Computed values

With PET-OMat-S (machine-learned potential), we obtain for Ag2CuSn (Pmn21) a ΔEf of 0.04 eV per atom.